Simulation summary

Crystal, Symmetry, Case, Method, Remark, Result
the reactant complex of the gas-phase protolysis Zr(CH3O)2Cl2 + CH3OH → Zr(CH3O)3Cl + HCl, -, singlet, PBE0-D3(BJ)//ωB97X-D3(BJ), not checked against measurements, relative enthalpy at 298 K (vs. separated reactants) -62.1 kJ/mol
α-cristobalite SiO2(101) with 4.9 single silanols per nm², -, "band of the O-H stretch of weakly hydrogen-bonded OH bonded to Si (the lower in wavenumber of 2 such; 2 modes per cell) at the reacting site before the step O-SiMe3* + Sn(NMe2)4 → O-Sn(NMe2)3* + SiMe3(NMe2) (earlier: SiMe3(NMe2) binds at O-H and loses NMe2 as HNMe2), 1.6 nm² cell", rev-vdW-DF2, -, average interatomic distance in the bonds that stretch 0.981 Å
"hydroxylated hexagonal La2O3(0001), with 10.0 OH per nm²", -, "N atom (in C9H24N3Zr; bonded to 2 C and Zr; accepting an H bond from O; one of 3 alike) of the adsorbed product of the step O-H* + Zr(NEtMe)4 → O-Zr(NEtMe)3* + HNEtMe, coverage 0.83 per nm²", r2SCAN on r2SCAN+rVV10 geometries, "one of several forms of this termination; the surface is metastable, as it has a lower form; the product may have lower forms; a little less sure, as it converged slowly", "N Bader charge (core-hole state, incl. hole charge) -1.22 e; adsorbate Bader electron gain in the core-hole state (overstates charge transfer) 0.17"
4H-SiC, P63mc, "S on C's site next to vanadium (V, which isn't a vacancy) on Si's site, 4H polytype, charge +2, spin 1/2, on the quasi-cubic site of C and the quasi-cubic site of Si, about Cs symmetry, nucleus: S with 3 Si at 2.19 to 2.20 Å and 1 V at 2.38 Å, part of the defect, 2.38 Å from the atom with the most spin", HSE06, the isotropic part lacks core polarization, sulfur-33 hyperfine interaction principal value closest to zero -8.57 MHz; ³³S principal hyperfine coupling constant of intermediate magnitude -8.89 MHz; largest-magnitude principal component of A(³³S) -10.7 MHz
an extra Ge atom in phosphosilicate glass with one P to eight Si, -, "charge +2, mean over cells' lowest sites", r²SCAN, the glass is a bond-switching model, Bader partial charge of germanium 1.45 e; net spin moment 0.0 μB
"aqueous cleavage of the Ga-O bond of Ga(OH)2(H2O)-OIn(OH)2(H2O) (a cluster model of an oxide of In, Ga, Zn or Sn, such as IGZO or ITO) by oxalic acid", -, "explicit solvation by 3 further H2O, 1 mol dm⁻³ etchant, mechanism in which the metal first coordinates the new ligand", ωB97M-V/C-PCM//B3LYP-D4, "this method missed its lab check; includes the metal's uptake of water; the metal may hold too few waters; forms with a further bridge, which can be much lower, were left out", "Gibbs free energy of association of the separated reactants into the reactant complex at 25 °C -22.9 kJ/mol; ΔG‡(TS1) vs. separated reactants (Ga–O formation, 25 °C) -39.9 kJ/mol; Gibbs free energy of the intermediate (bond intact, new non-water ligand on the metal) relative to the separated reactants at 25 °C -75.9 kJ/mol; Gibbs energy at 25 °C of the second transition state, where the gallium–oxygen bond breaks, referenced to infinitely separated reactants -25.8 kJ/mol; relative Gibbs energy of the post-reaction complex (25 °C, separated reactants as zero) -30.9 kJ/mol"
IrAl, Pm-3m, "Br trapped at a vacancy of Al, Br next to 8 Ir and 6 Al, including the vacancy's formation, Br taken from HBr with release of H2, removed Al referred to the pure element", RPBE on rescaled r2SCAN geometries, "not checked against measurements; the real crystal is probably full of vacancies, unlike this ideal one", solution energy E_sol excluding zero-point energy 6.86 eV; impurity solution energy after r2SCAN zero-point correction 6.86 eV
hydroxylated SnO2(110) surface of rutile carrying 4.7 terminal plus 4.7 bridging OH per nm², -, "Ga atom (in CH3Ga; bonded to C, and to 4 O of the surface) of the adsorbed product of the step O-H* + O-GaMe2* → (O)2GaMe* + CH4 (earlier: GaMe3 binds at O-H and loses Me as CH4), surface coverage 0.78 nm⁻²", r2SCAN ΔSCF on r2SCAN+rVV10 geometries, "its lab check passed, but had no case like this; its calibration, in a metal, may not carry over; the product may have lower forms", binding energy Eb of the gallium 2p3/2 level with respect to the vacuum level of the surface without adsorbates (calibrated to one measured line) 1123.11 eV
a bilayer of HfSSe (S-Hf-Se from the bottom) on HfSe2 in AbC BaC stacking, -, "sites lettered from the bottom, anions in capitals, strained to a common lattice", rev-vdW-DF2 with spin-orbit coupling, not checked against measurements, "Γ-point valence band edge referenced to the upper vacuum level -5.443 eV; layer 1 character of the valence-band maximum (bottom layer = 1) 99 %; layer 2 character of the valence-band maximum (bottom layer = 1) 1 %; CB edge position (M point) vs. top vacuum level -5.246 eV; layer-resolved CBM weight (layer 1, numbered bottom to top) 98 %; layer-resolved CBM weight (layer 2, numbered bottom to top) 2 %"
dissociation of adsorbed CH3CH2OH into adsorbed CH3CHOH and H on CH2CHCH2-precovered Ir(111) (2.9 CH2CHCH2 per nm²), -, supercell area of 1.03 nm², harmonic transition-state theory on optB88-vdW//rev-vdW-DF2, the same calculation in rev-vdW-DF2 missed its lab check on clean surfaces' barriers, log10 kf(200 °C) in s⁻¹ 2.5; log10 kf(300 °C) in s⁻¹ 4.1; log10 kf(400 °C) in s⁻¹ 5.3; log10 of the backward rate constant in site⁻¹ s⁻¹ at 300 °C and unit coverages 4.4
the gas-phase protolysis Pt(CH3O)2F4 + CH3OH → Pt(CH3O)3F3 + HF, -, -, PW6B95-D3(BJ)//ωB97X-D3(BJ), the same calculation in ωB97M-V missed its lab check on transition metals' reaction enthalpies; strong spin-orbit coupling is left out, H(products) − H(reactants) at 298 K -33.6 kJ/mol
clean Si0.5Ge0.5(100)-p(2×2) surface with buckled dimers, -, "one impact of a neutral 50 eV Ar atom, at normal incidence, lateral offsets 0.68 Å from Ge (4.4 Å down from the top) and 1.25 Å from Si (5.8 Å down from the top), surface at 0 K", r2SCAN molecular dynamics, "the slab is thin for this impact; one trajectory, not a mean", largest depth attained by Ar along the inward normal from the uppermost host atom (negative above it) 5.26 Å
Sc-doped polar orthorhombic HfO2 (Pca2₁) with Sc on 6.25% of cation sites and charge-compensating vacancies on 1.56% of O sites, -, "(001) film, +1% biaxial strain, Hf30Sc2O63 SQS cell, homogeneous polarization switching with polar and spacer layers interchanged", r2SCAN+rVV10, -, mean anion travel with respect to the cation sublattice 0.528 Å; effective charge of an anion over its travel -1.91 e
"GaP:Zn (F-43m, N_Zn = 3.9×10²⁰ cm⁻³, 1.56% of Ga sites)", -, "neutral dopants in a periodic supercell, undoped r2SCAN lattice parameters", r²SCAN, not checked against measurements, spin-orbit-induced change in the band-filling energy Ev − EF of the undoped host at equivalent rigid-band hole doping 0.026 eV
theta-Al2O3, "C2/m, no. 12", "Mo_i diffusion, path: the lowest for long-range travel along one line, charge +2", GGA-PBEsol, a rival form or path lies close; the supercell may bias an open shell's anisotropy; not checked against measurements, "lowest principal value of the migration dipole tensor, P_saddle − ⟨P_ground⟩ with the ground state averaged over its orientations (positive when it dilates the lattice) -27.7 eV; intermediate principal value of the saddle-point elastic dipole tensor relative to the orientation-averaged ground state (positive = expansive) 8.9 eV; maximum eigenvalue of the elastic dipole difference P_saddle − ⟨Pgs⟩, with ⟨ ⟩ the average over orientations (positive = expansive) 24.6 eV"
InF3(01-12) slab, -, "ligand transfer F* + Al(C2H5)3 → C2H5* + AlF(C2H5)2, which hands C2H5 to a top In atom (originally bonded to 6 F), 1.17 nm² supercell", ωB97M-V//r2SCAN+rVV10, r2SCAN+rVV10 missed its lab check on barriers; a lower path may exist; a more strongly bound state lies off this path; the saddle may be that of another motion, "highest overall barrier between any state and a later state, with the desorption step counted 1.67 eV"
amorphous gallium zinc oxide with an atomic Ga:Zn ratio of 5:1, -, "O atom (neighbours Ga at 1.84 Å (which has 4 O), Ga at 1.84 Å (4 O), Zn at 2.06 Å (4 O); 2.35 Å from the defect) at an O vacancy (charge +2; the missing O was bonded to 3 Ga and 1 Zn; nearest metals Zn at 2.3 Å, Ga at 2.4 Å, Ga at 2.5 Å, Ga at 2.6 Å and Ga at 3.2 Å)", r2SCAN with a full core hole, such values missed their lab check; a learned potential made the glass; includes a lasting rearrangement of the glass, defect-induced shift of the same atom's O K-edge onset -0.16 eV; centre-of-gravity shift of the O K-edge absorption spectrum with respect to the same atom in the defect-free cell 0.02 eV
gaseous Me2S2, -, name: dimethyl disulfide, G0W0@ωB97X-D3(BJ)//ωB97X-D3(BJ), -, "binding energy of occupied level 7 counted down from the HOMO, degenerate levels counted once 15.2 eV; binding energy of occupied level 8 counted down from the HOMO, degenerate levels counted once 15.6 eV; binding energy of occupied level 9 counted down from the HOMO, degenerate levels counted once 19.0 eV"
hexagonal GaN, -, "pair made of a Mg substitutional on Ga and a Li substitutional on Ga, overall spin moment 1 μB when the defect charge is -2, 0 μB when it is -3", HSE06 + one-dimensional multiphonon theory, "the pair isn't bound at some charges; from an extrapolated curve; other routes probably dominate; such values missed their lab check badly, and real capture can be far faster", "direct NMP hole capture cross section, 300 K, charge state -3 1.1e-19 cm²; direct NMP hole capture cross section, 150 K, charge state -3 6.6e-20 cm²; direct NMP hole capture cross section, 450 K, charge state -3 3.7e-19 cm²; nonradiative hole capture coefficient at room temperature, direct multiphonon emission, for a centre initially in charge state -3 1.1e-12 cm³/s; activation energy of the hole capture cross section near 300 K for charge state -3 0.05 eV"
orthorhombic HfO2, "Pca21, no. 29", "pair made of a native O interstitial and a Zr substitutional on Hf, q = -1, S = 1/2, approximately C1 symmetry", r2SCAN on HSE06 geometries, this charge is never the stable one; the electron may be partly the host's own, net unpaired spin on all hafnium atoms combined -0.03 electrons; net unpaired spin on all oxygen atoms combined 1.00 electrons; net unpaired spin on all zirconium atoms combined 0.02 electrons
crystalline GaP (F-43m) containing 6.25 C_Ga impurities per hundred Ga sites (1.5×10²¹ cm⁻³), -, "neutral dopants in a periodic supercell, undoped r2SCAN lattice parameters, without SOC", TASK on r2SCAN geometries, not checked against measurements, "doping-induced conduction band edge shift ΔEc for the lowest split level (majority spin) -0.807 eV; percentage spectral weight in the lowest-lying majority-spin level of the split conduction band bottom 11 %; shift ΔE of the second-lowest CBM-derived majority-spin level upon doping -0.140 eV; spectral weight of level 2 (second-lowest in energy) of the split conduction band edge, majority spin 66 %; shift upon doping of the third-lowest split CB-edge level, spin-majority 0.947 eV; majority-spin spectral weight of the third-lowest split conduction-band-edge level 10 %"
interstitial O in amorphous Ga-Zn oxide (Ga:Zn = 1:1), -, mean over 3 sites with 2 Ga + 2 Zn around the defect's anion, HSE06, a learned potential made the glass; not checked against measurements; a lower hop is often missed, "lowest single-hop barrier (charge -2, the spare oxide ion moves on) 0.93 eV"
hexagonal InN, -, Pd at an interstitial site, HSE06, -, "shortest Pd–N bond length, q = +2 2.26 Å; shortest Pd–N bond length, q = +1 1.98 Å"
gas-phase abstraction Rh(MeCp)(chd) + F → Rh(cyclo[C(CH2)CHCHCHCH])(chd) + HF, -, "chd: 1,3-cyclohexadiene", transition-state theory with Eckart tunneling on r2SCAN-D4//ωB97X-D3(BJ), "not checked against measurements; in ωB97M-V at 300 °C it's limited by collisions, so only an upper bound; overstated, as the saddle lies below the reactants", base-10 logarithm of the limiting high-pressure rate constant k∞ in cm³ molecule⁻¹ s⁻¹ at 100 °C -9.3; base-10 logarithm of the limiting high-pressure rate constant k∞ in cm³ molecule⁻¹ s⁻¹ at 200 °C -9.2; base-10 logarithm of the limiting high-pressure rate constant k∞ in cm³ molecule⁻¹ s⁻¹ at 300 °C -9.2; base-10 logarithm of the limiting high-pressure rate constant k∞ in cm³ molecule⁻¹ s⁻¹ at 400 °C -9.2